DFT results

We ran PBE0-D3(BJ) on r2SCAN+rVV10 geometries on the reaction Si-O + HF → Si-F + H-O of one molecule with one Si-O bond in amorphous phase of Y₂Si₂O₇ (at one 1.67 Å bond picked as typical, with the attacked Si bonded to 4 O, and the leaving O to 2 Si at an angle of 123° to the bond) (remark: the same calculation in r2SCAN+rVV10 missed its lab check on reaction energies; a learned potential made the glass; other bonds change too; the search is unsure in glasses with a metal) and found that its energy of reaction from the separated gas molecule and glass, negative when energetically favored is 0.27 eV.
When the reaction Al(iPr-amd)Cl* → AlCl* + iPr-amd* on Al-terminated Ni2Al3(10-11) (iPr-amd: N,N'-diisopropylacetamidinate) is calculated with r2SCAN+rVV10//rev-vdW-DF2 (remark: this method puts whole depositions too far uphill), the ΔE of reaction with adsorbates at infinite separation is -0.04 eV.
We ran rev-vdW-DF2//r2SCAN+rVV10 on the etch step *GaF + *N + HF(g) + HF(g) → *GaF-F + *N-H + HF(g), where F is shared with Ga (HF splitting its H-F bond over GaF and N, with a second HF as the proton's relay) on GaN(0001) with three F for every four top Ga atoms (at a site where one N atom starts bonded to Ga at 1.95, Ga at 1.97, Ga at 1.98, Ga at 1.99 Å, 1.05 nm² cell) (remark: not checked against measurements; other bonds change too; the polar slab has an unscreened field) and found that its net reaction energy including product desorption, relative to the separated reactants is -0.54 eV.
We ran optB88-vdW//rev-vdW-DF2 on the reaction Pt(CH3)3(Cp)* + O* → Pt(cyclo[CCHCHCHCH])(CH3)3* + OH* on Pt(111) (remark: this method puts whole depositions too far uphill; an adsorbate's ring lies on the surface, and has nearly left its metal; a pose with a barely broken bond is lower) and found that its ΔE of reaction with adsorbates at infinite separation is -1.50 eV.
When the reaction Ti(CH3CH(CH3)OH)(NH2)* → Ti(NH2)* + CH3CH(CH3)OH* on N/Ti-terminated TiN(100) is calculated with RPBE//rev-vdW-DF2 (remark: this method puts whole depositions too far uphill), the ΔE of reaction with adsorbates at infinite separation is 0.37 eV.
We ran r2SCAN+rVV10 on the reaction O-H* + O-POCl2* → (O)2POCl* + HCl (later ligand exchange; following O-H* + POCl3 → O-POCl2* + HCl; the grafted P is bonded to one O of the surface) on a-SiO₂ surface, OH coverage 4.1 nm⁻² (1.45 nm² cell) (remark: not checked against measurements; one patch of a glass that a learned potential made) and found that its ΔE_rxn (separated products) is 0.31 eV, its ΔEr at the best site identified, products at infinite separation is 0.21 eV, its energy of reaction to the adsorbed products (desorption not included) is 0.04 eV and its desorption energy of the gaseous product is 0.27 eV.
When the reaction Ir(C2H4)2(acac)* → Ir(CH3C(O)CHC(CH2)O)(C2H4)2* + H* on Ir(100) (acac: acetylacetonate) is calculated with rev-vdW-DF2 (remark: this method puts whole depositions too far uphill; a bond is so stretched that an adsorbate may be little more than its pieces), the ΔE of reaction with adsorbates at infinite separation is -0.86 eV.
When O₂* dissociation to 2 O* on Rh(111) + 1.9 MeCp/nm² (1.57 nm² cell) is calculated with rev-vdW-DF2 (remark: not checked against measurements), the ΔE of reaction with adsorbates at infinite separation is -2.52 eV.
When the ligand transfer Cl* + Zn(C2H5)2 → C2H5* + ZnCl(C2H5), which hands C2H5 to a top Hf atom (originally bonded to 4 O and 3 Cl) on chlorinated (-111)-oriented slab of monoclinic HfO₂ with 9.2 × 10¹⁴ chlorine atoms per cm² (1.31 nm² cell) is calculated with ωB97M-V//r2SCAN+rVV10 (remark: not checked against measurements; includes the strain of a crowded layer), the reaction energy from the separated reactants to the separated products, in the surface's lowest form found is 0.36 eV.
When the etch step *TiF2 + *O + HF(g) + H2O(g) → *TiF2-F + *O-H + H2O(g) (HF splitting its H-F bond over TiF2 and O, with H2O as the proton's relay) on fluorinated rutile TiO₂(110) surface with 5.2 terminal and 5.2 bridging F atoms per nm² (at a site where one Ti atom starts bonded to O at 1.86, O at 1.90, O at 1.90, O at 2.02, F at 1.97, F at 1.97 Å, 1.15 nm² cell) is calculated with ωB97M-V//r2SCAN+rVV10 (remark: not checked against measurements; an adsorbed atom ends beneath the surface; other bonds change too; sensitive to the slab's thickness; the surface is metastable, as it has a lower form), the lowest reaction energy found among the sites, separated reactants to separated products is -1.05 eV.
We ran rev-vdW-DF2 on r2SCAN+rVV10 geometries on the reaction Si-Si + HCl → Si-Cl + H-Si of one molecule with one Si-Si bond in hydrogenated a-Si containing 10 atomic percent hydrogen (represented by H₁₂Si₁₀₈) (at one 2.37 Å bond picked as typical, with the attacked Si bonded to 4 Si, and the leaving Si to 4 Si at angles of 90°, 96° and 116° to the bond) (remark: the same calculation in r2SCAN+rVV10 missed its lab check on reaction energies; a learned potential made the glass; some cells of the glass have a lower form; the molecule splits at another bond first) and found that its energy of reaction from the separated gas molecule and glass, negative when energetically favored is 0.89 eV.
We ran rev-vdW-DF2//r2SCAN+rVV10 on the etch step (*Ge)GeHCl2 → *GeCl + GeHCl(g) (GeHCl leaving) on Ge(111) surface with each topmost Ge atom bonded to one H atom (1.25 nm² cell) (remark: r2SCAN+rVV10 missed its lab check on desorption) and found that its ΔE_rxn (to separated products) is 1.50 eV and its desorption energy of the gas-phase product is 0.54 eV.
When the reaction CH3* → CH2* + H* on Si-terminated NbSi2(10-12) precovered with 7.8 CH3 per nm² (1.53 nm² cell) is calculated with rev-vdW-DF2 (remark: not checked against measurements; the surface itself rearranges; the layer rearranges into a higher form than its reference, and a lower one may exist; an adsorbed state may be short-lived; may include a further rebuilding of the surface), the ΔE of reaction with adsorbates at infinite separation is -0.13 eV.
When the reaction SiCl4* → SiCl3* + Cl* on Si-terminated PtSi(011) (axes b < a < c) precovered with 5.1 Cl per nm² (1.58 nm² cell) is calculated with RPBE//rev-vdW-DF2 (remark: not checked against measurements; the surface itself rearranges; the layer rearranges into a higher form than its reference, and a lower one may exist), the ΔE of reaction with adsorbates at infinite separation is 2.49 eV.
When the reaction Ni(iPr-amd)2* → Ni(iPr-amd)* + iPr-amd* on Al-terminated NiAl(100) (iPr-amd: N,N'-diisopropylacetamidinate) is calculated with rev-vdW-DF2 (remark: this method puts whole depositions too far uphill; an adsorbed state has a lower form, perhaps behind a barrier), the ΔE of reaction with adsorbates at infinite separation is -5.87 eV.
When the reaction Al(CH3)2* + H* → AlCH3* + CH4(g) (elimination from an adsorbed fragment; the group's CH3 leaves with the other site's H) at two bonded surface atoms (In-H and N-Al(CH3)2) on otherwise bare InN(10-10) (1.61 nm² cell) is calculated with HSE06-D3(BJ)//r2SCAN+rVV10 (remark: not checked against measurements; its electronic state is in doubt; the initial surface has a lower form; the surface rearranged as it relaxed), the energy of reaction to the adsorbed products (desorption not included) is 0.01 eV.
We ran HSE06-D3(BJ)//r2SCAN+rVV10 on the etch step (*Si)SiF3 + F(g) → *Si• + SiF4(g) (F• breaking the last Si-Si back bond; once the site has reacted with 2 F2) on Si0.5Ge0.5(100)-(2×1), with one F on each dimer atom (at a site where one Si atom starts bonded to F at 1.56, F at 1.58, F at 1.59, Si at 2.34 Å, 1.22 nm² cell) (remark: not checked against measurements; its electronic state is in doubt; one random arrangement of the alloy) and found that its energy of reaction from the isolated reactants to the adsorbed products, without desorption is -4.57 eV and its product desorption energy is 0.46 eV.
We ran rev-vdW-DF2 on the reaction AlH(CH3)2* → Al(CH3)2* + H* on Al/Ir-terminated IrAl(110) precovered with 9.8 F per nm² (1.02 nm² cell) (remark: this method puts whole depositions too far uphill; the surface itself rearranges; the layer rearranges into a higher form than its reference, and a lower one may exist; an adsorbed state may be short-lived; it may split as it lands; the layer has a lower arrangement that the search missed; the search may have missed a lower arrangement of the layer; may include a further rebuilding of the surface) and found that its ΔE of reaction with adsorbates at infinite separation is 0.00 eV.
When the reaction Na-O + H2 → Na-H + H-O of one molecule with one Na-O bond in amorphous phase of Na₂Si₂O₅ (lowest found in a search over such bonds) is calculated with rev-vdW-DF2 on r2SCAN+rVV10 geometries (remark: the same calculation in r2SCAN+rVV10 missed its lab check on reaction energies; a learned potential made the glass; the search is unsure in glasses with a metal; the attacked bond doesn't fully break), the energy of reaction from the separated gas molecule and glass, negative when energetically favored is 0.54 eV.
We ran PBE0-D3(BJ) on r2SCAN+rVV10 geometries on the reaction Zn-O + H2 → Zn-H + H-O of one molecule with one Zn-O bond in amorphous Zn2SiO4 (at one 1.87 Å bond picked as typical, with the attacked Zn bonded to 4 O, and the leaving O to 1 Si and 2 Zn at angles of 111° and 127° to the bond) (remark: the same calculation in r2SCAN+rVV10 missed its lab check on reaction energies; a learned potential made the glass; the search is unsure in glasses with a metal; reducing the cations instead may be far more favourable) and found that its energy of reaction from the separated gas molecule and glass, negative when energetically favored is 1.39 eV.
We ran HSE06-D3(BJ)//r2SCAN+rVV10 on the ligand transfer Cl* + CH3COOH → CH3COO* + HCl, which hands CH3COO to a top Cu atom (originally bonded to 3 Cl) on (110) CuCl surface (1.60 nm² cell) (remark: not checked against measurements; the ligand ends on another atom; the product has a lower form; the whole slab distorted, so it may not be the real surface) and found that its net reaction energy including product desorption, relative to the separated reactants is 1.21 eV.
When dissociation of adsorbed HF into adsorbed F and H on Si-terminated HfSi(210), lattice axes ordered b < c < a is calculated with r2SCAN+rVV10//rev-vdW-DF2 (remark: not checked against measurements), the ΔE of reaction with adsorbates at infinite separation is -1.37 eV.
We ran HSE06-D3(BJ)//r2SCAN+rVV10 on the etch step (*Si)2(*SiH)Si• + FNO(g) → (*Si)2(*SiH)SiF + NO(g) (the dangling bond taking F from FNO) on H/Si(100)-(2×1) with H-Si-Si-H dimers (1.18 nm² cell) (remark: not checked against measurements; other bonds change too) and found that its energy of the separated products relative to the separated reactants is -3.00 eV, its ΔE_rxn from isolated reactants to adsorbed products (before desorption) is -4.46 eV and its desorption energy of the gas-phase product is 1.46 eV.
When the transfer of CH₃ from adsorbed Si(CH₃)₃(OC(CH₃)(CHC(CH₃)(O))) to the Ni(111) surface to leave adsorbed Si(CH₃)₂(OC(CH₃)(CHC(CH₃)(O))) is calculated with RPBE//rev-vdW-DF2 (remark: not checked against measurements), the ΔE of reaction with adsorbates at infinite separation is 0.10 eV.
We ran r2SCAN on r2SCAN+rVV10 geometries on the reaction Si-O + NH3 → Si-NH2 + H-O of one molecule with one Si-O bond in amorphous HfSiO4 (at one 1.59 Å bond picked as typical, with the attacked Si bonded to 4 O, and the leaving O to 1 Si and 1 Hf at an angle of 157° to the bond) (remark: the same calculation in r2SCAN+rVV10 missed its lab check on reaction energies; a learned potential made the glass; other bonds change too; the search is unsure in glasses with a metal; the attacked bond doesn't fully break) and found that its energy of reaction from the separated gas molecule and glass, negative when energetically favored is 0.73 eV.
We ran RPBE//rev-vdW-DF2 on the reaction SiH3SiHSiH3* → SiH3SiH* + SiH3* on Si-terminated Mo5Si3(110) (remark: not checked against measurements) and found that its ΔE of reaction with adsorbates at infinite separation is -0.86 eV.
When the CH₃CCCHCCHCH* fragmentation step giving CHCHCCHC* + CH₃C* on a CoSi₂(110) slab with an Co/Si mixed termination is calculated with RPBE//rev-vdW-DF2 (remark: not checked against measurements), the ΔE of reaction with adsorbates at infinite separation is 0.12 eV.
We ran RPBE//r2SCAN+rVV10 on the ligand transfer F* + Al(CH3)3 → CH3* + AlF(CH3)2, which hands CH3 to a top Y atom (originally bonded to 3 O and 3 F) on fluorinated (111) surface of cubic bixbyite Y₂O₃, 3.1 F atoms/nm² (1.94 nm² cell) (remark: not checked against measurements) and found that its net reaction energy including product desorption, relative to the separated reactants is 1.03 eV, its energy of reaction from the isolated reactants to the adsorbed products, without desorption is -0.48 eV and its product desorption energy is 1.51 eV.
When the reaction AlMe* → Al* + Me* (further dissociation; following AlMe3 → AlMe2* + Me* and then AlMe2* → AlMe* + Me*; the grafted Al is bonded to four W of the surface) on clean tungsten (110) surface (1.13 nm² cell) is calculated with r2SCAN+rVV10 (remark: not checked against measurements), the E_rxn is 0.63 eV and the ΔE to the best-site product found is 0.02 eV.
When the reaction P-O + H2S → P-SH + H-O of one molecule with one P-O bond in P2O5-SiO2 glass with an atomic ratio Si:P of 8:1 (model composition Si₃₂P₄O₇₄) (at one 1.55 Å bond picked as typical, with the attacked P bonded to 4 O, and the leaving O to 1 P and 1 Si at an angle of 152° to the bond) is calculated with rev-vdW-DF2 on r2SCAN+rVV10 geometries (remark: the same calculation in r2SCAN+rVV10 missed its lab check on reaction energies; the glass is a bond-switching model), the energy of reaction from the separated gas molecule and glass, negative when energetically favored is 0.70 eV.
We ran r2SCAN+rVV10 on the ligand transfer F* + CH3COCl → Cl* + CH3COF, which hands Cl to a top Ga atom (originally bonded to 3 F and 2 O) on (010) surface of fluorinated β-Ga₂O₃, 11.6 F atoms/nm² (1.37 nm² cell) (remark: not checked against measurements; the ligand ends on another atom; the surface is metastable, as it has a lower form) and found that its energy of the separated products relative to the most strongly bound state found is 1.14 eV.
We ran PBE0-D3(BJ) on r2SCAN+rVV10 geometries on the reaction Ta-N + NH3 → Ta-NH2 + H-N of one molecule with one Ta-N bond in amorphous phase of Ta₃N₅ (at one 2.06 Å bond picked as typical, with the attacked Ta bonded to 5 N, and the leaving N to 4 Ta at angles of 100°, 112° and 134° to the bond) (remark: the same calculation in r2SCAN+rVV10 missed its lab check on reaction energies; a learned potential made the glass; other bonds change too; the search is unsure in glasses with a metal; the attacked bond doesn't fully break) and found that its energy of reaction from the separated gas molecule and glass, negative when energetically favored is 1.30 eV.